DFT results

melt-quenched amorphous Nb–Ti–O (19.3 at.% Nb, 10.8 at.% Ti and 69.9 at.% O) | r2SCAN+rVV10 (remark: a learned potential made the glass) | mass density (ρ): 4.286 g/cm3 | Young's modulus: 87.228 GPa | mean number of nearest neighbours around a cation: 5.663 | average distance between bonded atoms: 1.959 angstrom | formation energy: -2.988 eV per atom
melt-quenched amorphous Sn–Zn–In–O (21.4 at.% Sn, 9.4 at.% Zn, 6.8 at.% In and 62.4 at.% O) | r2SCAN+rVV10 (remark: a learned potential made the glass) | mass density (ρ): 6.477 g/cm3 | Young's modulus: 119.115 GPa | mean number of nearest neighbours around a cation: 5.536 | average distance between bonded atoms: 2.076 angstrom | formation energy: -1.733 eV per atom
melt-quenched amorphous Si–Mg–O–N (25.1 at.% Si, 18.2 at.% Mg, 33.5 at.% O and 23.3 at.% N) | r2SCAN+rVV10 (remark: a learned potential made the glass) | mass density (ρ): 2.889 g/cm3 | Young's modulus: 145.011 GPa | mean number of nearest neighbours around a cation: 4.285 | average distance between bonded atoms: 1.866 angstrom | formation energy: -2.174 eV per atom
melt-quenched amorphous Zr–Ti–Al–O (12.6 at.% Zr, 11.9 at.% Ti, 10.5 at.% Al and 64.9 at.% O) | r2SCAN+rVV10 (remark: a learned potential made the glass) | mass density (ρ): 4.328 g/cm3 | Young's modulus: 135.244 GPa | mean number of nearest neighbours around a cation: 5.629 | average distance between bonded atoms: 1.985 angstrom | formation energy: -3.416 eV per atom
amorphous Ge27Si5Se47Te21 | r2SCAN+rVV10 (remark: a learned potential made the glass) | mass density (ρ): 4.38 g/cm3
a-FeCrB (atomic ratio Fe:Cr:B = 58:32:10) | DFT (r2SCAN) (remark: a learned potential made the glass) | mass density (ρ): 7.11 g/cm3
a-FeB (atomic ratio Fe:B = 73:27) | DFT (r2SCAN) (remark: a learned potential made the glass) | mass density (ρ): 7.22 g/cm3
melt-quenched amorphous Y2Hf2O7 | r2SCAN+rVV10 (remark: a learned potential made the glass) | mass density (ρ): 7.30 g/cm3
melt-quenched amorphous Al–Si–O–N (40.1 at.% Al, 2.1 at.% Si, 44.5 at.% O and 13.3 at.% N) | r2SCAN+rVV10 (remark: a learned potential made the glass) | mass density (ρ): 3.10 g/cm3
melt-quenched amorphous SnAsTeSe (atomic ratio Sn:As:Te:Se = 9:15:7:69) | r2SCAN+rVV10 (remark: a learned potential made the glass) | mass density (ρ): 4.680 g/cm3 | Young's modulus: 16.338 GPa | average CN: 2.387 | average distance between bonded atoms: 2.486 angstrom | formation energy: -0.058 eV per atom
melt-quenched amorphous Al–Hf–O (23.9 at.% Al, 13.4 at.% Hf and 62.7 at.% O) | r2SCAN+rVV10 (remark: a learned potential made the glass) | mass density (ρ): 5.95 g/cm3
amorphous Ge27S30Se28Te15 | r2SCAN+rVV10 (remark: a learned potential made the glass) | mass density (ρ): 3.820 g/cm3 | Young's modulus: 15.517 GPa | average CN: 2.540 | average distance between bonded atoms: 2.357 angstrom | formation energy: -0.186 eV per atom